Compound; Method; Remark; Reaction energy for dissociation at 0 K [eV]
gas-phase dissociation InCl(NMe2)2⁺ → InCl(NMe2)⁺ (as loosely held pieces) + NMe2; ωB97M-V//ωB97X-D3(BJ); not checked against measurements; -0.02